First-principles data

We ran rev-vdW-DF2 on NbBr₅* + H* → NbBr₄* + HBr* on NbSi₂(101̄2) (Si termination, precovered with 9.8 H per nm²) (1.53 nm² cell) (remark: the barrier may be too high, as the path starts above the reactants' lowest state; the saddle has no imaginary mode on a rigid slab; the layer rearranges into a higher form than its reference, and a lower one may exist) and found that its Nb-Br separation at the saddle point for the dissociating bond is 2.96 angstrom, its Br-H separation at the saddle point for the nascent bond is 1.47 angstrom, its q_ads(TS), net Bader charge is -0.24 e and its ΔE_ZPE‡ for the forward reaction is -0.03 eV.